Calculated properties

BiAsSb2S2Te4 (Cm) was studied in DFT (LDA), where its energy of mixing from BiSbSTe2 and AsSbSTe2 in the C2/m structure equals -2.790 meV/atom.